Simulation summary

The (011̄2) surface of IrReY₂BaH₁₂ (R3m) was studied in r2SCAN meta-GGA (remark: may be polar), where its surface energy σ equals 0.52 J m⁻².